Within HISS, chlorine substituting for oxygen in amorphous Ga2O3 (mean of the values at the individual sites) (remark: a learned potential made the glass; not checked against measurements) is found to have a transition level below conduction band (+1/-1) of 0.35 eV.

A Zn atom (bonded to 5 O and 1 H; to 6 O without the defect; 2.17 Å from the defect) at interstitial H (charge -1; as H on metal; nearest metals Ga at 1.5 Å, Zn at 2.2 Å, Ga at 2.7 Å, Ga at 3.0 Å and Ga at 3.3 Å) in a-Ga-Zn-O (cation ratio Ga:Zn = 5:1) was studied in HSE06 on r2SCAN geometries (remark: such values missed their lab check; a learned potential made the glass; usually not the lowest form at this charge; includes a lasting rearrangement of the glass; the sign means little, as η is near 1), where its quadrupole coupling C_Q of ⁶⁷Zn equals -13.6 MHz.

The reaction OH(surface) + HBr(g) → Br(surface) + H2O(g) on GaN(0001) with every outermost Ga singly capped (OH:H2O = 3:1), following OH → Br ligand exchange at 5.7 nm⁻² (cell area 1.05 nm²) was studied in RPBE//r2SCAN+rVV10 (remark: not checked against measurements; a rebuilt layer, which a real surface needn't reach; the polar slab has an unscreened field; the starting surface has a lower form), where its mean reaction energy (from zero up to this coverage) equals -0.59 eV and its mean reaction energy (from 2.9 per nm² up to this coverage) equals -0.53 eV.

Within RPBE//rev-vdW-DF2, the reaction Ru(C6H6)(tmm)* → Ru(CH2C(CH)CH2)(C6H6)* + H* on Ru(0001) precovered with 10.1 H per nm² (1.59 nm² cell, tmm: trimethylenemethane) (remark: the search may have missed a lower arrangement of the layer) is found to have an energy of the transition state less that on the clean surface, both relative to the gas of 0.24 eV.

A surface Hf atom (bonded to 3 O and 4 F, and to S of the adsorbate; 2.1 Å below the adsorbate-free surface's top heavy atom) beside intact adsorbed H2S on fluorinated monoclinic HfO2(-111) surface (18.3 F/nm²) (surface concentration Γ = 0.76 nm⁻²) was studied in HSE06 ΔSCF on r2SCAN+rVV10 geometries (remark: its lab check passed, but had no case like this; the surface is metastable, as it has a lower form; its calibration, in a metal, may not carry over; a bond of the surface opens; less sure for a transition metal in a compound), where its core-level Hf 4f7/2 binding energy (from the vacuum level of the adsorbate-free surface, calibrated to one measured line) equals 24.87 eV.

lithium fluoride (LiF) (space group Fm-3m, #225) (pure shear stress on the (111) plane in the [11-2] direction) was studied in DFT (PBEsol) (remark: past the first instability in r2SCAN), where its true shear stress (at 21% shear strain) equals 8.55 GPa, its true shear stress (at 24.5% shear strain) equals 9.34 GPa, its true shear stress (at 28% shear strain) equals 9.95 GPa, its true shear stress (at 31.5% shear strain) equals 10.4 GPa, its true shear stress (at 35% shear strain) equals 10.7 GPa and its true shear stress (at 38.5% shear strain) equals 10.7 GPa.

Within hybrid DFT (HSE06), the nitrogen-zinc pair (N_O–Zn_Ga) in indium gallium zinc oxide (InGaZnO4) (space group P2/m, #10) (no cation disorder, O site with first shell of 2 Ga + 2 Zn at mean distance 2.03 Å, net spin moment 1 μB in charge state -1 and 0 μB in charge state -2) (remark: the pair isn't bound at some charges; such barriers missed their lab check, and real ones can be far lower) is found to have a classical capture barrier from the configuration-coordinate curves (electron capture at charge -1) of 0.15 eV, a Marcus capture barrier (electron capture at charge -1) of 0.13 eV, a classical capture barrier from the configuration-coordinate curves (hole capture at charge -2) of 1.21 eV and a Marcus capture barrier (hole capture at charge -2) of 0.48 eV.

Within r2SCAN+rVV10, the band of the rock of CH3 bonded to Si (the higher in wavenumber of 2 such; 2 modes per cell) at the reacting site after the step O-H* + SiMe3(OEt) → O-SiMe2(OEt)* + CH4 on amorphous SiO2 with 4.1 OH/nm² (simulation cell of 1.5 nm²) (remark: one small patch, and a learned potential made the glass; the product may have lower forms) is found to have a share of the named motion in the band of 62 %.

Ti-doped monoclinic Hf0.5Zr0.5O2 (P21/c) with 12.5% of cation sites substituted (in-plane lattice fixed to the polar phase's (001) plane at -2% biaxial strain, most stable orientation of this phase, one Hf14Zr14Ti4O64 special quasirandom structure) was studied in r2SCAN+rVV10, where its mean Bader charge of Ti equals 2.35 e, its mean Bader charge of Hf equals 2.71 e, its mean Bader charge of Zr equals 2.67 e and its mean Bader charge of O equals -1.32 e.

Within HISS, an N DB with two Si back bonds near the Si3N4/Al0.25Ga0.75N interfaces on the polar faces (2.8 Å inside a-Si3N4, from interface 1, the metal face (0001) of Al0.25Ga0.75N against Si3N4) (remark: one site in one model; the same calculation in HSE06 missed its lab check) is found to have a transition level above valence band of Al0.25Ga0.75N (+1/0) of 1.02 eV and a transition level above valence band of Al0.25Ga0.75N (0/-1) of 1.98 eV.

Within optB88-vdW//rev-vdW-DF2, SiFI(ads) → SiI(ads) + F(ads) on C54-TiSi2(131) (Si/Ti termination, a < b < c) (remark: not checked against measurements) is found to have a reaction energy (each species adsorbed separately) of -0.64 eV.

Within DFT (r2SCAN), the (110) facet of strontium difluoride (SrF2) (space group Fm-3m, #225) (fluorite-type structure, 16.4 Å slab, stepped termination in a 4.09 × 11.58 Å cell, F atom 2.05 Å below the outermost atom) is found to have a Bader charge of -0.85 e and a shortest F-Sr distance of 2.378 Å.

wurtzite ZnO with Cd on 8.33% of the cation sites ((0001) film at +3% biaxial strain, one quasi-random Zn44Cd4O48 cell) was studied in DFT (LDA) (remark: not checked against measurements), where its static permittivity perpendicular to c (at fixed strain) equals 10.50 and its static permittivity along c (at fixed strain) equals 11.43.

Silver at the carbon position in silicon carbodiimide nitride (Si2CN4) (space group Aea2, #41) was studied in DD-RSH-CAM (remark: less sure for a partly filled d or f shell), where its transition level above valence band (-2/-3) equals 4.66 eV and its transition level below conduction band (-2/-3) equals 2.80 eV.

Within RPBE on rescaled r2SCAN geometries, one F atom captured by the N monovacancy in niobium(III) nitride (NbN) (space group P-6m2, #187) (F adjacent to 6 Nb and 8 N) (remark: not checked against measurements) is found to have a binding energy of interstitial F to the vacancy (positive if they attract, without zero-point energy) of 3.54 eV and a binding energy of interstitial F to the vacancy (positive if they attract, with zero-point energy from r2SCAN) of 3.58 eV.

B on Si's site next to interstitial Cr in diamond cubic Si (space group Fd-3m) (net spin 4 μB at charge +1 and 5 μB at charge 0) was studied in DD-r2SCAN, where its mass-weighted displacement ΔQ between the charge states (+1/0) equals 0.64 amu^½ Å and its largest displacement of an atom between the charge states (+1/0) equals 0.04 Å.